Computed values

Calculations on CsBiSeS [R3m] with HSE06 yield a theoretical Eg of 1.83 eV.

With HSE06, we obtain for AuAg₂PSe₄ [I4̄] a theoretical Eg of 0.84 eV.